Simulation summary

Formula  Symmetry  Case  Functional  Result
HgPb3STe3  R3m  -  r²SCAN+rVV10  mean electron mass 0.42 m_e
Si4C3Ge  Pmm2  pressurized to 12 GPa  v2-sregTM  density of states within about 0.2 eV of the Fermi level 0.096 states/eV per atom